HSE predicts that rhombohedral BaZr(BO3)2 [No. 167] has a theoretical smallest direct gap of 6.04 eV and a theoretical E_gap with SO coupling of 6.04 eV.

r2SCAN+rVV10 shifted to the HSE06 gap gives KCaGeCl5 [C2/c] a direct absorption onset at α = 1 μm⁻¹ of 4.75 eV, a theoretical blueshift of the absorption onset from the bandgap of 0.05 eV, a direct absorption onset at α = 10 μm⁻¹ of 4.92 eV, an α_dir(589 nm) of 0.00 per μm and an ideal solar cell efficiency for a 0.5 μm thick absorber with direct absorption only of 0.0 %.

r2SCAN shifted to the HSE06 gap predicts that NaCaIrH6 [F-43m] has a direct absorption onset at α = 10 μm⁻¹ of 5.83 eV, an α_dir(589 nm) of 0.00 per μm and an ideal solar cell efficiency for a 0.5 μm thick absorber with direct absorption only of 0.0 %.

r2SCAN+rVV10 gives monoclinic C14H18MgO [No. 15] an effective electron mass at 8° to the ab-plane normal of 1.3 m₀, an electron effective mass in a direction tilted 8 degrees from the a axis of 2.7 m₀ and an electron effective mass along b of 10 m₀.

r²SCAN predicts that hexagonal intermetallic Nb6FeSn2 [No. 189] has an average Bader volume per Nb atom of 17.0 Å^3, an average Bader volume per Fe atom of 15.8 Å^3 and an average Bader volume per Sn atom of 23.2 Å^3.

r²SCAN predicts that hexagonal calcium molybdenum phosphide (CaMo13P9) [No. 187] has a CIELAB lightness of 78, a CIELAB a* of -1, a CIE b* of 3 and a metric chroma C*_ab of 3.

r2SCAN+rVV10 predicts that rhombohedral MgTeO3·6H2O [No. 146] has a NN H–O separation of 0.98 Å, a NN Te–O separation of 1.87 Å and a NN Mg–O separation of 2.06 Å.

r²SCAN predicts that orthorhombic magnesium tantalum nitride (Mg2TaN3) [No. 36] has an electron effective mass along c of 0.45 m₀, an electron effective mass along b of 2.1 m₀ and an electron effective mass along the a axis of 3.0 m₀.

r²SCAN predicts that orthorhombic intermetallic Fe5Pt6Ga [No. 71] has an atomic volume of 14.1 A^3/atom.

r²SCAN gives tetragonal intermetallic Co4RuAl5 [No. 123] a ρλ along the worst axis of 27.2 ×10⁻¹⁶ Ω m².

r2SCAN+U+rVV10 gives trigonal sodium neptunium vanadium chloride (NaNpVCl6) [No. 163] an absolute value of the spin moment μ_S at the Np site (SOC included) of 3.55 Bohr magnetons and an absolute value of the spin moment μ_S at the V site (SOC included) of 2.47 Bohr magnetons.

r2SCAN+rVV10 shifted to the HSE06 gap predicts that C14H18Ag2Br4N2 [P21/c] has a refractive index (589 nm, 37° from c) of 1.72, a n_b(589 nm) of 1.87 and a 589 nm refractive index along an indicatrix axis inclined at 45° to a of 1.90.

When GaTe (monoclinic, C2/m) is measured, the density is 5.44 g/cm³. r2SCAN+rVV10 predicts that GaTe [C2/m] has a shear modulus of elasticity of 8.6 GPa, an elastic modulus of 22.3 GPa, a transverse contraction ratio of 0.30, a mass density of 5.00 g/cm^3, an inverse volume compressibility of 14.1 GPa and an A_U of 8.4.

HSE gives monoclinic cesium terbium thulium sulfide (Cs3Tb2TmS6) [No. 12] (remark: 4f levels left out) a theoretical smallest direct gap of 3.34 eV.

HSE predicts that Co3FeN4 [I-42m] has a theoretical band gap E_g of 0.00 eV.

r²SCAN gives monoclinic Sc4GeAs2P [No. 10] a CIELAB lightness of 67, a CIELAB a* of 0.00, a CIE b* of -3 and a metric chroma C*_ab of 3.

r2SCAN+rVV10 gives monoclinic C22H12S2 [No. 4] a ΔH_f of 0.05 eV atom⁻¹.

r²SCAN predicts that tetragonal intermetallic Zr3ZnAl2 [No. 123] has a shear modulus of elasticity of 42.4 GPa, an elastic modulus of 112 GPa, a transverse contraction ratio of 0.33, a mass density of 5.75 g/cm^3, an inverse volume compressibility of 108 GPa and an A_U of 3.0.

r²SCAN gives ScHf2Ag [Pmma] a DOS(E_F) of 0.70 per eV per atom.

r2SCAN+rVV10 shifted to the HSE06 gap predicts that rhombohedral intermetallic Fr3Ag3Bi2 [No. 166] has a zero-frequency electronic refractive index of 2.89, a high-frequency dielectric constant of 8.34, an optical constant n at 589 nm of 4.18, a birefringence Δn at long wavelengths of 0.101, a double refraction for 589 nm light of 0.400 and a direct absorption onset at α = 1 μm⁻¹ of 1.80 eV.

r²SCAN predicts that LaPt2Sb2 [P21/m] has an elastic constant C11 of 149 GPa, an elastic constant C12 of 98.4 GPa, an elastic constant C13 of 99.5 GPa, an elastic constant C22 of 149 GPa, an elastic constant C23 of 92.9 GPa and an elastic constant C33 of 153 GPa.

r2SCAN+U predicts that BaNiCo2Cl8 [P-3] has an in-plane (ab) electron effective mass of 19 m₀ and an electron effective mass along c of 9.7 m₀.

r²SCAN gives tetragonal intermetallic CaRh2Al [No. 123] an average net Bader charge per Ca atom of 1.23 e, an average net Bader charge per Rh atom of -1.57 e and an average net Bader charge per Al atom of 1.91 e.

r2SCAN+rVV10 gives C6H4O2NCl [P-1] an electron mass 16° off the [10−1] direction of 1.5 m₀, an electron mass 24° off the [1−11] direction of 3.6 m₀ and a m_e* at 15° from b of 12 m₀.

r2SCAN+rVV10 predicts that triclinic C8H28Cl8N4O2Sn [No. 2] has a convex hull distance ΔE_hull of 93 meV atom⁻¹, a cohesive energy per atom of 3.80 eV atom⁻¹, a mass density of 1.98 g/cm^3 and a spin-orbit-corrected formation energy per atom of -0.550 eV atom⁻¹.

r²SCAN predicts that monoclinic thallium barium protactinium oxide (Tl3Ba2PaO6) [No. 12] has a convex hull distance ΔE_hull of 68 meV atom⁻¹, a cohesive energy per atom of 5.17 eV atom⁻¹, a mass density of 8.28 g/cm^3 and a spin-orbit-corrected formation energy per atom of -2.335 eV atom⁻¹.

r2SCAN+rVV10 predicts that rhombohedral HfHSeI [No. 160] has a number of electrons in occupied 5d states per Hf atom of 2.9, a number of electrons in occupied 1s states per H atom of 1.1, a H 1s-band center vs. VBM (occupied states) of -4.88 eV, a number of electrons in occupied 4p states per Se atom of 4.5, a Se 4p-band center vs. VBM (occupied states) of -2.17 eV and a number of electrons in occupied 5p states per I atom of 5.1.

r²SCAN gives monoclinic Ba2SnOF6 [No. 9] a VB1–VB2 splitting of 0.14 eV.

r2SCAN+rVV10 shifted to the HSE06 gap predicts that monoclinic silver palladium bromide (AgPdBr4) [No. 15] has a zero-frequency electronic refractive index of 3.06, a high-frequency dielectric constant of 9.38, an optical constant n at 589 nm of 2.45, a birefringence Δn at long wavelengths of 0.335, a double refraction for 589 nm light of 1.248 and a direct absorption onset at α = 1 μm⁻¹ of 1.16 eV.

r2SCAN+rVV10 gives C10H8N8 [P-1] an effective electron mass at 4° to the ab-plane normal of 6.4 m₀ and a m_e* at 16° from b of 23 m₀.

r²SCAN gives trigonal intermetallic LaScCu2Sn2 [No. 164] a shear modulus of elasticity of 50.1 GPa, an elastic modulus of 125 GPa, a transverse contraction ratio of 0.24, a mass density of 6.94 g/cm^3, an inverse volume compressibility of 79.7 GPa and an A_U of 0.57.

r2SCAN+U gives rhombohedral zinc manganese fluoride (Zn2MnF6) [No. 146] a band gap pressure coefficient of 3.5 meV/GPa, a theoretical volume deformation potential of the band gap a_V of -0.20 eV, a theoretical volume deformation potential of the minimum direct band gap of -0.20 eV, a volume scaling exponent of the magnetic moment of 0.00 and an inverse volume compressibility of 58.7 GPa.